Formula & Space group & System & Method & Remark & Result \\
\hline
CaZrN2 & R-3m & at 4 GPa & SevenNet-0 (machine-learned potential) & without LO-TO splitting & maximum zone-center phonon frequency (no LO-TO splitting) 579 cm-1 \\
Ti2W2C3 & C2/m & - & DFT (LDA) & - & average DOS within approximately ±0.2 eV of the Fermi level 0.352 states/eV per atom \\
In$_{3}$Al$_{2}$P$_{2}$As$_{3}$ & R3m & +0.5% biaxial strain in the (0001) plane & PET-OMat-S+D3(BJ) (machine-learned potential) & - & V/N 25.1 Å^3/atom \\
SnGe$_{2}$ & P-3m1 & -0.5% biaxial strain in the (0001) plane & r2SCAN+SOC & - & average DOS within approximately ±0.2 eV of the Fermi level 0.029 states/eV per atom; strain energy per atom 0.591 meV/atom; ⟨σ$_{∥}$⟩ (tension positive) -0.705 GPa \\
MgGaAlSeSTe2 & P1 & - & MS2 & doubtful: it includes the strain energy of another functional's geometry & ΔE$_{f}$ -0.80 eV per atom \\
Y$_{4}$CNO$_{2}$ & I4/mmm & - & DFT-HSE06 & - & average DOS within approximately ±0.2 eV of the Fermi level 0.151 states/eV per atom \\
calcium indate (CaIn$_{2}$O$_{4}$) & Fd-3m & - & r2SCAN+rVV10 & - & CBM effective mass 0.31 m₀ \\
BeCdSe$_{2}$ & Pmn2$_{1}$ & - & DFT-r2SCAN & - & CBM effective mass 0.18 m₀ \\
CuSi$_{2}$P$_{3}$ & Cm & - & optB86b-vdW & - & V/N 18.0 Å^3/atom \\
In$_{3}$Al$_{3}$AsN$_{4}$Sb & Cm & - & DFT-PBEsol & - & ΔE$_{f}$ -0.31 eV per atom \\
CoNiCu & I4mm & - & DFT (LDA) & - & theoretical energy band gap 0.00 eV \\
SnAgIn & P4/nmm & - & DFT-PBEsol & - & ρλ figure of merit for c-axis transport 20.79 10⁻¹⁶ Ω m² \\
Ta$_{5}$Pt & C2/m & - & DFT-PBEsol & - & ΔE$_{f}$ -0.27 eV per atom \\
Ga2Al3Sb5 & R3m & - & DFT-r2SCAN & - & crystal density 4.712 g/cm³; mean distance to the closest neighbouring atom 2.664 Å; cell length a 4.358 Å; cell parameter along the c axis 53.30 Å; average of the 4 shortest interatomic distances from the Sb site 2.668 Å \\
Cd$_{2}$SnSiP$_{4}$ & I-4 & +2.4% biaxial strain in the (110) plane, other dimensions held & DFT-r2SCAN & doubtful & direction-averaged optical dielectric constant 10.48; directionally averaged long-wavelength refractive index 3.237 \\
In$_{2}$Al$_{4}$N$_{3}$P$_{3}$ & Cm & - & DFT-r2SCAN & - & V/N 16.5 Å^3/atom \\
Na$_{2}$Ga$_{2}$Se$_{3}$Te & C2 & on the lattice of Ag2Ga2Se3Te & SCAN0 & - & theoretical energy band gap 3.83 eV \\
ScSbSe$_{3}$ & P2$_{1}$/m & +1% uniaxial strain along [100] & DFT (LDA) & - & V/N 25.1 Å^3/atom \\
CsMgBiBr$_{6}$ & P312 & - & DFT-r2SCAN & - & crystal density 3.831 g/cm³; mean distance to the closest neighbouring atom 2.819 Å; cell length a 7.188 Å; cell parameter along the c axis 8.191 Å; average of the 6 shortest interatomic distances from the Mg site 2.694 Å \\
LaIrCu & Imma & - & MACE-MPA-0 (machine-learned potential) & - & V/N 18.7 Å^3/atom \\
MgSn & Pm-3m & on the lattice of InSn & rVV10 & doubtful & Fermi-surface average of v$_{F}$ 11.82 10⁵ m/s \\
ZrTaSi & P4/nmm & - & optB86b-vdW & - & ΔE$_{f}$ -0.71 eV per atom \\
AgCuSb2 & Amm2 & - & r2SCAN+SOC & - & average DOS within approximately ±0.2 eV of the Fermi level 0.357 states/eV per atom; Fermi-surface average of v$_{F}$ 7.236 10⁵ m/s \\
In$_{3}$AlSbAs$_{3}$ & Pmm2 & - & DFT-r2SCAN & - & ΔE$_{f}$ -0.38 eV per atom \\
ordered Cd$_{0.2}$Zn$_{0.8}$Se & R3m & - & PET-MAD-S 1.6 (machine-learned potential) & - & V/N 23.9 Å^3/atom \\
Ti4PdAu & Cmmm & - & HISS & - & theoretical energy band gap 0.00 eV \\
GeSiC & P3m1 & -3% uniaxial strain along [0001], other dimensions held & r2SCAN+SOC & - & average DOS within approximately ±0.2 eV of the Fermi level 0.165 states/eV per atom; strain energy per atom 13.60 meV/atom; uniaxial normal stress (compression negative) -10.38 GPa \\
Ir4PdAuZn6 & I4/mmm & +1% uniaxial strain along [001] & DFT-r2SCAN & - & lowest optical-branch frequency at the BZ center (negative for an imaginary mode) 69.50 cm-1 \\
V$_{2}$NbC$_{2}$ & C2/c & - & PET-OMat-S (machine-learned potential) & without LO-TO splitting & maximum zone-center phonon frequency (no LO-TO splitting) 710 cm-1 \\
rhombohedral BiAlO$_{3}$ & R3c & - & SG4 & - & theoretical energy band gap 2.76 eV \\
K2TlCl3 & Immm & +1.5% biaxial strain in the (100) plane & DFT-r2SCAN & without LO-TO splitting & maximum zone-center phonon frequency (no LO-TO splitting) 145 cm-1 \\
HfZrV$_{2}$Ge$_{2}$ & P4mm & - & vdW-DF2 & - & average DOS within approximately ±0.4 eV of the Fermi level 0.547 states/eV per atom; mixing energy relative to HfVGe and ZrVGe in the P4/nmm structure 0.620 meV/atom \\